First-principles data

| compound | theory | closest atomic contact across the interface [Å] | interfacial dipole [eV] |
|---|---|---|---|
| film of Cmcm Hf3AlN(021) on Fm-3m NaBr(100) | r²SCAN+rVV10 | 2.84 | 1.86 |